First-principles data

crystal, space group, system, functional, remark, result
adsorbed CH₂C(O)CHCO on Pt(111), -, -, rev-vdW-DF2, -, closest C(ads)–Pt(surf) contact 2.02 Å; closest O(ads)–Pt(surf) contact 2.15 Å; carbon–hydrogen bond length in the adsorbate 1.10 Å; d_max(C-C) within the adsorbate 1.52 Å; longest C-O bond length in the adsorbate 1.29 Å
metathesis reaction IrH₃F₃ + AlH₃ → IrH₄F₂ + AlH₂F in the gas phase, -, -, r2SCAN-D4//ωB97X-D3(BJ), "not checked against measurements; the saddle lies below the separated products; a species has a lower, rearranged form; strong spin-orbit coupling is left out; a species is a high-lying quartet, not what would really form", "Δ‡H at 298 K (quartet path, vs. separated reactants) -247.4 kJ/mol"
amorphous indium-gallium oxide (2:1 In:Ga), -, "O atom (bonded to 3 In and 1 Ga; 3.04 Å from the defect) at interstitial H (charge +1; as a hydroxyl; nearest metals In at 2.3 Å, In at 2.5 Å, In at 2.8 Å, In at 2.8 Å and In at 2.8 Å)", HSE06 on r2SCAN geometries, such values missed their lab check; a learned potential made the glass, ¹⁷O QCC (C_Q) -2.67 MHz
hydroxylated α-cristobalite SiO₂(101) with 4.9 single silanols per nm², -, "reaction O-SiH2(NEt2)* + OH → O-SiH(NEt2)(OH)* + H (ligand's substitution by a radical; following O-H* + SiH2(NEt2)2 → O-SiH2(NEt2)* + HNEt2; the grafted Si is bonded to one O of the surface), 1.63 nm² cell", r2SCAN+rVV10, -, "ZPE correction to the reaction energy, separated reactants → separated products -0.06 eV"
"2×1-reconstructed Ge(001), otherwise H-terminated", -, "reaction Si3H8(g) → Si2H5* + SiH3* (dissociative adsorption; Si2H5 goes to the Ge atom and SiH3 to the Sn atom) at the two atoms of one dimer (bare Ge and bare Sn), 2.56 nm² cell", HSE06-D3(BJ)//r2SCAN+rVV10 with a ωB97M-V cluster correction, not checked against measurements; one fragment hasn't reached its own site; other bonds change too, reaction energy relative to the separated reactants -0.77 eV
H-covered InN(0001), -, "reaction Al(CH3)3(g) + H* → Al(CH3)2* + CH4(g) (exchange with a surface group; the molecule's C atom bonds to the surface group's H atom, and the rest of the molecule stays on the surface) at a surface In atom, H on three top atoms in four, 1.30 nm² cell", rev-vdW-DF2//r2SCAN+rVV10, not checked against measurements; a carrier lies partly on the slab's underside, adsorption energy before reaction (negative if bound) -0.99 eV
zinc-blende boron nitride, -, "Mg_B-C_N, charge +1, spin 1/2, about C1 symmetry, nucleus: B with 4 N at 1.52 to 1.58 Å, 1.52 Å from the atom with the most spin", r2SCAN on HSE06 geometries, probably depends on the cell's size; in a test radical the isotropic part was over 25% off the all-electron value, isotropic ¹¹B hyperfine coupling constant -13.8 MHz; dipolar hyperfine coupling T of ¹¹B (A∥ = a_iso + 2T) 0.82 MHz
aqueous-phase scission of the tin–oxygen bond in Sn(OH)₃-OSn(OH)₃ (a molecular model for SnO₂) by the OH⁻ ion, -, "3 further explicit waters, etchant at 1 mol/L, hydrolysis", PBE0-D3(BJ)/SMD//B3LYP-D4, "this method missed its lab check; the change with temperature is unreliable; the metal has fewer neighbors than in many solids, so may react far more easily than its film; the metal may hold too few waters; ωB97M-V's barriers on metals are below measured ones; forms with a further bridge, which can be much lower, were left out", "log₁₀(k_TST/s⁻¹) per bond (80 °C, [etchant] = 1 M) 6.4"
Ti diffusion along the Σ3 (111)[1-10] symmetric tilt grain boundary in fcc Cu, -, -, PBEsol, the same calculation in r2SCAN missed its lab check, "diffusion activation energy along [1-10], including any defect formation 1.93 eV; diffusion activation energy along [11-2], including any defect formation 1.93 eV; minimum activation energy over directions, referenced to bulk diffusion -0.04 eV; activation energy in the easiest direction minus the bulk value, plus the segregation energy -0.03 eV"
"Cl-covered Si₀.₅Ge₀.₅(100) surface (2×1, 1 Cl on each dimer atom)", -, "etch step (*Si)SiCl3 → *SiCl + SiCl2(g) (SiCl2 leaving; once the site has reacted with 2 HCl), at the Si that starts bonded to Cl at 2.04, Cl at 2.04, Cl at 2.04 and Si at 2.38 Å, whose 2.04 Å bond breaks, whose 2.38 Å bond breaks, 1.22 nm² cell", r2SCAN+rVV10, includes the strain of a crowded layer; may include the relief of strain in an etched pit; one random arrangement of the alloy, "zero-point energy correction to ΔE_rxn, products separated -0.06 eV"
amorphous indium-gallium oxide (1:5 In:Ga), -, "O atom (bonded to 1 In and 2 Ga; to 1 In and 3 Ga without the defect; 2.04 Å from the defect) at interstitial H (charge -1; as a hydroxyl; nearest metals Ga at 2.4 Å, Ga at 2.6 Å, Ga at 2.7 Å, Ga at 2.7 Å and Ga at 2.8 Å)", HSE06 on r2SCAN geometries, "such values missed their lab check; a learned potential made the glass; metals trap two of the electrons, and in HSE06 such forms are almost never as stable as charge +1", ¹⁷O QCC (C_Q) 4.03 MHz
hafnium zirconate, Pc, "V_O-Si_Hf, on the O site with 2 Hf + 1 Zr neighbours at a mean 2.11 Å, net spin 1 μB at charge -1 and 0 μB at charge -2", HSE06, it has rearranged away from the named sites; the host also self-traps holes; such energies were too low in their lab check, vertical emission energy for radiative hole capture at charge state -2 3.79 eV
amorphous SiOCN network in which 11% of the atoms are hydrogen (simulation cell Si₄₀O₄₀N₁₈C₁₀H₁₄), -, "reaction Si-O + HCl → Si-Cl + H-O of one molecule with one Si-O bond, at one 1.62 Å bond picked for a low transition state, with the attacked Si bonded to 3 O and 1 N, and the leaving O to 2 Si at an angle of 111° to the bond", r2SCAN+rVV10, the glass is a bond-switching model, zero-point contribution to the precursor-state energy (referenced to the gas-phase molecule and pristine glass) 0.05 eV
a-InGaZnO (In:Ga:Zn = 2:1:2), -, "11 non-hydroxyl O atoms (those within 4 Å of the defect) at interstitial H (charge +1; as a hydroxyl; nearest metals Zn at 2.4 Å, Zn at 2.4 Å, In at 2.5 Å, In at 2.6 Å and Ga at 2.7 Å)", r2SCAN, "not checked against measurements; a learned potential made the glass; without the cell's charged background, about 0.2 eV higher per unit of positive charge", mean initial-state chemical shift in O 1s binding energy with respect to the same sites in the defect-free host 0.22 eV
"RuAl (CsCl prototype), Σ3 (111)[1-10] symmetric tilt grain boundary, Mn on Al site", -, one solute atom per 0.62 nm², PBEsol, not checked against measurements; the fracture surfaces are metastable, "Rice-Wang change in cleavage work per impurity atom (negative when embrittling), impurity at its minimum-energy site on either cleaved surface 0.15 eV"
"hydroxylated bixbyite In2O3(111), with 3.4 bridging OH per nm²", -, "Si atom (in C3H9Si; bonded to 3 C, and to O of the surface) of reacted SiMe3Cl (split into C3H9Si (on O) and Cl (on In)), coverage 0.56 per nm²", r2SCAN ΔSCF on r2SCAN+rVV10 geometries, not checked against measurements; other products may be lower, Si 2p3/2 binding energy shift relative to Si bonded to 3 C and one Cl in gas-phase SiMe3Cl -2.65 eV; initial-state part of the Si 2p3/2 shift relative to Si bonded to 3 C and Cl in gaseous SiMe3Cl -1.69 eV; relaxation contribution to the Si 2p3/2 BE shift relative to Si bonded to 3 C and Cl in the free SiMe3Cl molecule -0.96 eV
"Ga(OH)₂(H₂O)–PH₂ + H₃O⁺(aq) (Ga–P acid hydrolysis, GaP cluster model)", -, "1 further explicit water, etchant at 1 mol/L, hydrolysis", DLPNO-CCSD(T)/CBS//B3LYP-D4 plus ωB97M-V/SMD solvation, "this method missed its lab check; includes the metal's uptake of water; the metal may hold too few waters; with so few waters the separated reactants lie too high, so the etchant seems too reactive", Gibbs free energy of the product complex relative to the separated reactants at 25 °C -17.5 kJ/mol
zinc-blende GaP, F-43m, interstitial B, r2SCAN, "may be far off, from a poor partition", Bader charge on B for defect charge state q = +3 0.41 e; Bader charge on B for defect charge state q = +1 0.18 e; Bader charge on B for defect charge state q = 0 -0.08 e; Bader charge on B for defect charge state q = -1 0.12 e
the reaction Ni(dmap)2* → Ni(CH3N(CH3)CH2C(CH3)O)(dmap)* + H* on Ni/Si-terminated NiSi(111) precovered with 2.6 N(CH3)2 per nm², -, "1.54 nm² cell, dmap: 1-dimethylamino-2-propoxide", optB88-vdW//rev-vdW-DF2, "the same calculation in rev-vdW-DF2 missed its lab check on clean surfaces' barriers; the layer rearranges into a higher form than its reference, and a lower one may exist; a lower path, on which other bonds change too, may exist; the clean surface was searched harder than the layer", "change in apparent activation energy relative to the clean surface, both measured from the gas phase 2.15 eV"
GaN(0001) with three Cl for every four top Ga atoms, -, "ligand transfer Cl* + Zn(C2H5)2 → C2H5* + ZnCl(C2H5), which hands C2H5 to a top Ga atom (originally bonded to 3 N and 2 Cl), 1.05 nm² cell", transition-state theory on rev-vdW-DF2//r2SCAN+rVV10, r2SCAN+rVV10 missed its lab check on barriers; the polar slab has an unscreened field, "log10 of the first-order rate constant for the step from the initial state, in s⁻¹, at 150 °C -0.6; log10 of the first-order rate constant for the step from the initial state, in s⁻¹, at 250 °C 1.6; log10 of the first-order rate constant for the step from the initial state, in s⁻¹, at 350 °C 3.1"
the product complex of the gas-phase ligand exchange TiHI3 + SiH4 → TiH2I2 + SiH3I, -, singlet, PW6B95-D3(BJ)//ωB97X-D3(BJ), not checked against measurements, 298 K enthalpy referenced to the isolated reactants 71.5 kJ/mol
Al₃Hf, I4/mmm, "freestanding [110]-oriented nanowire, 0.97 nm in diameter,, D022 structure, 24 atoms per repeat, as Al18Hf6, 300 K, current along the wire, by projection on atomic spheres", r2SCAN, -, "ballistic conductance projected onto the under-coordinated atoms, normalised to the total 83.0 %"
sixth transition state in the aqueous cleavage of the Si-N bond of Si(CH3)(NH2)2-NHSiH3 (a cluster model of SiCN) by H2F3⁻, -, "3 further explicit waters, etchant at 1 mol/L, associative path; at this point: Si-N breaks", B3LYP-D4/C-PCM, -, length of the Si–N bond to the leaving group 2.626 Å; magnitude of the imaginary vibrational frequency 95 1/cm
a-InGaZnO (In:Ga:Zn = 2:1:3), -, "O atom (bonded to 1 In and 2 Zn; to 1 In and 3 Zn without the defect; 3.24 Å from the defect) at an O vacancy (charge 0; the missing O was bonded to 3 In and 1 Zn; nearest metals In at 2.2 Å, In at 2.3 Å, Zn at 2.4 Å, Zn at 3.2 Å and Zn at 3.2 Å)", r2SCAN, not checked against measurements; a learned potential made the glass; it may ionize in a larger cell; includes a lasting rearrangement of the glass; with the core hole its sign may differ, "ΔEB(O 1s, initial state) with respect to the pristine-film O average -0.39 eV; ΔEB(O 1s, initial state) with respect to the same site in the defect-free cell -0.25 eV"